First-principles data

tetragonal BaRhAl₆ (P4/mmm, No. 123) by SOGGA → lowest q = 0 optical phonon frequency ν_opt (minus sign if imaginary) 97.20 1/cm
BeO (P42/mnm), -1% biaxial strain in the (110) plane by r2SCAN → lattice strain Δd/d0 of the (110) planes 0.522 %
tetragonal La₄CuGa (P4/mmm, No. 123) by PBEsol → lowest q = 0 optical phonon frequency ν_opt (minus sign if imaginary) 35.53 1/cm
cubic Zr₄Rh₄AsP₃ (P4̄3m, No. 215) by PBEsol → reciprocal of the direction-averaged inverse hole effective mass 0.381 m₀, shear modulus (VRH average) 62.56 GPa, Young's modulus (Voigt–Reuss–Hill average) 167.4 GPa, highest zone-center phonon frequency of the computed cell 301.4 1/cm, E_mix (ref. ZrRhAs and ZrRhP, both F4̄3m) 3.490 meV atom⁻¹, Hill-averaged Poisson ratio 0.338
hexagonal Cr₂AlB (P6₃/mmc, No. 194) by PBEsol → enthalpy of formation -0.1 eV atom⁻¹
SrPbF6 (R-3m), on the lattice of SrGeF6 by TASK → calculated energy gap 5.0 eV
orthorhombic Zr₃SiS (Cmcm, No. 63) by PBEsol → volume per atom 19 Å^3/atom
tetragonal Mg₄ZnSn (P4/mmm, No. 123) by PBEsol → C33 78.10 GPa, C44 22.66 GPa, Drude plasma energy ħω_p averaged over directions 5.130 eV, Drude plasma frequency for light polarized in the basal plane 5.193 eV, intraband plasma energy for polarisation parallel to the c axis 5.003 eV, mean ρ0 × λ over crystal directions 16.70 10⁻¹⁶ Ω m²
monoclinic ScGaAl₂N₄ (P2/m, No. 10) by HSE06 → volume per atom 9 Å^3/atom
trigonal Zn₂ZrN₂ (P3̄m1, No. 164) by LDA → volume per atom 12 Å^3/atom
hexagonal NiO₂ (P6₃mc, No. 186), (0001) in-plane biaxial strain of +0.75% by HSE06+D3 → volume per atom 10 Å^3/atom
monoclinic InAlGa₂AsSb₃ (Pm, No. 6) by PBEsol → bulk modulus B0 52 GPa
rhombohedral ScAgSe₂ (R3m, No. 160), under uniaxial strain of +3% in the [0001] direction, other dimensions fixed by PBEsol → lowest q = 0 optical phonon frequency ν_opt (minus sign if imaginary) 51.78 1/cm
monoclinic Be₂Zn₄S₂TeSe₃ (C2, No. 5) by r²SCAN+D3(BJ) → calculated energy gap 2.3 eV
hexagonal KCuS (P6̄m2, No. 187) by r²SCAN0 → calculated direct gap Eg,dir 2.596 eV
ZrNbVN3 (P-3m1) by r2SCAN → DOS near EF (about ±0.4 eV) 0.373 states/eV per atom
tetragonal NaLiSc₂Te₄ (I4̄, No. 82) by r2SCAN (remark: without LO-TO splitting) → highest Γ-point phonon frequency 257 1/cm
tetragonal La₃Hg₂ (I4/mmm, No. 139) by WC → DOS near EF (about ±0.2 eV) 1.353 states/eV per atom
ZrSi2C3 (Imm2), -2.4% biaxial strain in the (100) plane by r²SCAN-L → volume per atom 12 Å^3/atom
TiS3 (Cmcm), -1.5% biaxial strain in the (010) plane by rVV10 → lowest q = 0 optical phonon frequency ν_opt (minus sign if imaginary) 41.40 1/cm
trigonal Mg₂Zn₄Se₃Te₃ (P3m1, No. 156) by PET-OMAD-S (machine-learned potential) → volume per atom 27 Å^3/atom
rhombohedral KNbS₃ (R3̄, No. 148) by r2SCAN (remark: doubtful) → reciprocal of the direction-averaged inverse hole effective mass 0.723 m₀
tetragonal Na₂RuClBr₅ (I4mm, No. 107) by r2SCAN (remark: without LO-TO splitting) → highest Γ-point phonon frequency 328 1/cm
tetragonal TaZnAl₂ (I4/mmm, No. 139) by HSE06 (remark: doubtful: it includes the strain energy of another functional's geometry) → enthalpy of formation -0.2 eV atom⁻¹